Calculated properties

formula & space group & case & method & remark & electron band mass [m₀] \\
\hline
LiCr3O8 & Pnnm & - & r2SCAN & not the ground state; doubtful & 2.28 \\
Lu1 O7 Si2 Y1 & No. 12 & -1.5% biaxial strain in (100), no Poisson relaxation & r²SCAN+rVV10 & - & 0.51 \\
ordered In$_{0.25}$Ga$_{0.75}$Se & No. 156 & - & PBE+D3(BJ) & - & 0.10 \\
AlB3N4 & Imm2 & at 4 GPa & PBE+D3(BJ) & - & 0.49 \\
ordered MoSe$_{0.75}$Te$_{1.25}$ & No. 6 & - & LDA & doubtful & 0.53 \\
AgLi3H8N4 & I-4 & -1.5% biaxial strain in the (001) plane & revPBE & - & 0.54 \\
orthorhombic silicon(IV) selenide & - & - & rev-vdW-DF2 & - & 0.61 \\
Li2Ag2SeTe & P4mm & - & PBEsol & doubtful: the gap is so narrow that the bands may be inverted & 0.07 \\
ScInN2 & P2/m & - & PBE & - & 0.45 \\
Rb2LiBiCl6 & P4/mmm & on the lattice of Cs2LiBiCl6 & PBEsol+D3(BJ) & - & 0.21 \\
Ge1 O16 Si1 Zr6 & No. 5 & - & PBEsol & - & 1.54 \\
Ge1 O4 Ti1 & No. 149 & - & PBEsol & - & 1.82 \\